Calculated properties

## vacant oxygen site near the boundary between the Al2O3 overlayer and indium-terminated InP(001), 0.1 Å into the amorphous Al2O3 from interface 1, the upper cation-terminated (001) face of InP against Al2O3, total charge 0, reaction: the O vacancy + H2 → 2 H on its cations
RPBE + transition-state theory with a kT/h prefactor results
remark: one path at one site in one model; not checked against measurements
log10 of the forward rate constant (s⁻¹) from the ZPE-corrected barrier at 125 °C: 2.1
log10 of the forward rate constant (s⁻¹) from the ZPE-corrected barrier at 400 °C: 6.8

## Si–N bond cleavage in the silicon nitride cluster model Si(NH2)3-NH2 by HF with H3PO4 in aqueous solution, extra explicit H2O: 3, etchant: 1 mol/L, preassociated, mechanism: associative, path: alternative to lowest found
ωB97M-V/SMD//B3LYP-D4 results
remark: this method missed its lab check; rough, as a constrained structure stands in for a saddle; ωB97M-V's Si-N barriers are far below those from measured etch rates
largest free energy barrier at 25 °C measured from the reactants or any preceding minimum: 40.2 kJ mol⁻¹

## gaseous HfHF2, name: difluorohydridohafnium
G0W0@ωB97X-D3(BJ)//ωB97X-D3(BJ) results
remark: not checked against measurements
negative of the energy of occupied level 1 relative to vacuum, counted from the highest, degenerate levels grouped: 8.0 eV
negative of the energy of occupied level 2 relative to vacuum, counted from the highest, degenerate levels grouped: 11.4 eV
negative of the energy of occupied level 3 relative to vacuum, counted from the highest, degenerate levels grouped: 15.0 eV
negative of the energy of occupied level 4 relative to vacuum, counted from the highest, degenerate levels grouped: 15.3 eV
negative of the energy of occupied level 5 relative to vacuum, counted from the highest, degenerate levels grouped: 15.7 eV
negative of the energy of occupied level 6 relative to vacuum, counted from the highest, degenerate levels grouped: 16.3 eV

## Si2Cl6(ads) on Si-terminated t-MoSi2(112) (Cl precoverage = 6.5 nm⁻²), A = 1.24 nm²
RPBE//rev-vdW-DF2 results
remark: the same calculation in rev-vdW-DF2 missed its lab check on clean surfaces; the surface itself rearranges; may include a further rebuilding of the surface
adsorption energy, with more negative values meaning stronger binding: 0.36 eV
E_ads − E_ads(clean surface), positive if weaker: -0.01 eV